DFT results

Within transition-state theory on optB88-vdW//r2SCAN+rVV10, tetrakis(dimethylamido)hafnium adsorbed on a full inhibitor layer of (dimethylamino)trimethylsilane (bound by SiMe3(NMe2) → SiC5H14N* + ½ H2; 2.2 per nm²), less one molecule per cell, on clean (10$\bar{1}$0) facet of Ru (lateral cell area 0.92 nm², under 10 Pa of gas) (remark: not checked against measurements; crowded by its periodic images; its electronic state is in doubt; r2SCAN+rVV10's magnetism here may be an artefact; with estimated vibrations) is found to have a base-10 logarithm of the equilibrium fractional coverage of the intact adsorbate at 250 °C, without reactions of -2.2.
Trimethylgallium adsorbed on a full inhibitor layer of butanethiol (bound by BuSH + OH* → C4H9S* + H2O; 3.3 per nm²) on amorphous HfO$_2$ with 6.7 OH/nm² (lateral cell area: 1.19 nm²) was studied in r2SCAN+rVV10 (remark: not checked against measurements; one patch of a glass that a learned potential made), where its adsorption energy for molecular (undissociated) adsorption, negative if favorable equals -0.97 eV.